Computed values

PBE+U predicts that CoB2GeO6 in R-3 has an a-axis length of 4.634 angstrom and a c of 14.58 angstrom.
PBE+D3(BJ) gives ordered Hf0.75Zr0.25S2 in C2/m, monoclinic an a-axis length of 23.81 angstrom, a b of 3.609 angstrom, a c of 6.246 angstrom, a crystal density of 5.662 g/cc, an average distance from each atom to its closest neighbor of 2.537 angstrom and a conventional unit cell angle β of 105.2 °.
PBE predicts that Tm2Ni3Ge5 in Ibam, orthorhombic has an a-axis length of 9.740 angstrom, a b of 11.50 angstrom and a c of 5.859 angstrom.
r2SCAN predicts that CdZn4S3Se2 in R3m has an a-axis length of 3.949 angstrom, a c of 48.72 angstrom, a crystal density of 4.755 g/cc and an average distance from each atom to its closest neighbor of 2.373 angstrom.
PBEsol gives Si3CGe2 in P3m1 an a-axis length of 3.632 angstrom, a c of 9.083 angstrom, a crystal density of 3.865 g/cc and an average distance from each atom to its closest neighbor of 2.145 angstrom.
r2SCAN gives Li4TiCO6 in C2, monoclinic (-3% (001) biaxial strain) an a-axis length of 9.295 angstrom, a b of 5.223 angstrom, a c of 5.763 angstrom, a crystal density of 2.600 g/cc, an average distance from each atom to its closest neighbor of 1.645 angstrom and a minimum first-shell coordination distance d_min of O of 1.271 angstrom.
PBE gives TiO2 in P3121, trigonal (-0.75% [0001] uniaxial strain) an a-axis length of 5.770 angstrom, a c of 6.272 angstrom, a crystal density of 2.200 g/cc, an average distance from each atom to its closest neighbor of 1.820 angstrom, a minimum first-shell coordination distance d_min of O of 1.820 angstrom and a longest O–neighbour distance in the first coordination sphere of 1.820 angstrom. Experimentally, unstrained TiO2 (rutile, P42/mnm) has a density of 4.17 g/cm³.
PBE gives Au4PbGeP4 in Amm2, orthorhombic (+1.5% (010) biaxial strain) an a-axis length of 11.39 angstrom, a b of 3.221 angstrom, a c of 11.63 angstrom, a crystal density of 9.271 g/cc, an average distance from each atom to its closest neighbor of 2.399 angstrom and a minimum first-shell coordination distance d_min of P of 2.212 angstrom.
PBE gives CeTi2Ga2Sb in P4mm, tetragonal (at p = 0.5 GPa) an a-axis length of 4.081 angstrom, a c of 7.732 angstrom, a crystal density of 6.409 g/cc, an average distance from each atom to its closest neighbor of 2.783 angstrom, a minimum first-shell coordination distance d_min of Sb of 2.923 angstrom and a longest Sb–neighbour distance in the first coordination sphere of 3.099 angstrom.
PBE gives NbTi3O8 in C2/m, monoclinic (-2.4% [100] uniaxial strain) an a-axis length of 9.187 angstrom, a b of 6.001 angstrom, a c of 4.773 angstrom, a crystal density of 4.600 g/cc, an average distance from each atom to its closest neighbor of 1.982 angstrom and a minimum first-shell coordination distance d_min of Nb of 2.000 angstrom.
PBE predicts that SnGe7 in Pmm2 (-0.8% biaxial strain in the (001) plane) has an a-axis length of 4.112 angstrom, a b of 13.53 angstrom, a c of 7.211 angstrom, a crystal density of 5.192 g/cc, an average distance from each atom to its closest neighbor of 2.507 angstrom and a minimum first-shell coordination distance d_min of Sn of 2.600 angstrom.
rev-vdW-DF2 gives ordered WSe0.5Te1.5 in P3m1, trigonal (-4.5% [1-100] uniaxial strain) an a-axis length of 3.368 angstrom, a c of 13.97 angstrom, a crystal density of 9.771 g/cc, an average distance from each atom to its closest neighbor of 2.647 angstrom, a minimum first-shell coordination distance d_min of Te of 2.699 angstrom and a longest Te–neighbour distance in the first coordination sphere of 2.737 angstrom.